Calculated properties

Calculations on Ba2IrOs3O12 in C2 with DFT (r2SCAN) yield a closest Os–O contact distance of 1.86 Å, a closest Ir–O contact distance of 1.94 Å and a closest Ba–O contact distance of 2.60 Å.

Calculations on SnSb4Se7 in P2_1/m with r2SCAN+rVV10 yield an energy separation between the two highest valence bands of 0.40 eV.

With DFT (r2SCAN), we obtain for AgIrYCa in P4mm an imaginary part of the dielectric constant due to interband transitions at 0.5 eV of 67, an imaginary part of the dielectric constant due to interband transitions at 0.75 eV of 40, an imaginary part of the dielectric constant due to interband transitions at 1 eV of 23, an imaginary part of the dielectric constant due to interband transitions at 1.25 eV of 16, an imaginary part of the dielectric constant due to interband transitions at 1.5 eV of 17 and an imaginary part of the dielectric constant due to interband transitions at 2 eV of 10.

With hybrid DFT (HSE06), we obtain for K3LaP2O8 in P2_1/m a calculated energy gap of 6.8 eV.

Calculations on Nb5Ta6Ti in Immm with DFT (r2SCAN) yield an E_form of 0.0 eV atom⁻¹.

Calculations on K2As2Se3S in P1 with r2SCAN + spin-orbit coupling yield a SOC-corrected r2SCAN band gap of 1.57 eV.

Calculations on Fe11VLa in Imm2 with DFT (r2SCAN) yield a closest V–Fe contact distance of 2.36 Å, a nearest-neighbour spacing d(Fe–Fe) of 2.38 Å and a closest La–Fe contact distance of 3.09 Å.

With DFT (r2SCAN), we obtain for GaFeMo2N in P4/mmm a ħω_p of 4.50 eV, a root-mean-square Fermi velocity of 4.54 ×10⁵ m/s, a figure of merit ρ0λ of 11.7 ×10⁻¹⁶ Ω m², a min. plasma freq. of 3.24 eV, a plasma frequency along the direction where it is highest of 5.01 eV and a ρλ along the most favorable axis of 9.64 ×10⁻¹⁶ Ω m².

With DFT (r2SCAN), we obtain for CrCa6N5 in P6_3/mcm an in-plane (ab) hole effective mass of 36 m_0 and an effective mass of holes in the c direction of 27 m_0.

Calculations on Tl2NiRh3F12 in R-3m with r2SCAN+U yield an E_form of -1.9 eV atom⁻¹.

With DFT (r2SCAN), we obtain for lithium metaniobate (LiNbO3) in Amm2 an energy separation between the two highest valence bands of 0.00 eV.

Calculations on ScRb3Sb2Te6 in C2/m with r2SCAN+rVV10 yield a hole eff. mass (b direction) of 0.32 m_0 and a mh* (∥ a) of 0.37 m_0.

Calculations on C3H11NO7P2Zn in P-1 with r2SCAN+rVV10 shifted to the HSE06 gap yield a n at 589 nm along the indicatrix axis 36° from the crystallographic c axis of 1.59, an index of refraction at 589 nm along a principal axis tilted 49° from a of 1.61 and a real part of the refractive index at 589 nm with the electric field 42° off the b axis of 1.62.

Calculations on Sn4PdNi3La2 in P-4m2 with DFT (r2SCAN) yield an imaginary part of the dielectric constant due to interband transitions at 3 eV of 9.3 and an imaginary part of the dielectric constant due to interband transitions at 5 eV of 7.5.

Calculations on In2IrLa3 in Cmmm with DFT (r2SCAN) yield an atomic volume of 31 Å3/atom.

With r2SCAN+rVV10 shifted to the HSE06 gap, we obtain for UKCs2Te4 in P2/m a calculated absorption onset energy minus bandgap of 0.17 eV, a direct absorption edge (α = 10 μm⁻¹) of 1.70 eV, a direct optical absorption coefficient α at λ = 589 nm of 14 per μm and an ideal solar conversion efficiency of a 0.5 micron thick PV cell without phonon-assisted absorption of 26.1 %.